When thermal ALD of Mo on Mo(110) from Mo((CH3)3CN)2Cl2, then B2H6 (doses: 10 Pa for 2 s then 100 Pa for 10 s, with 5 s purges) is calculated with a mean-field microkinetic model on RPBE//rev-vdW-DF2 (worse than guessing on published processes) (remark: this model missed its lab check; the model has no sink for the precursor's carbon, so any that stays limits growth; saturation is unsure, as dense layers rebuild the surface; no growth of Mo, with solid B favoured; that may be false, as this functional puts deposition too far uphill), the net Mo GPC at 200 °C is 0.00 atoms/nm², the net Mo GPC at 300 °C is 0.00 atoms/nm² and the net Mo GPC at 400 °C is 0.00 atoms/nm².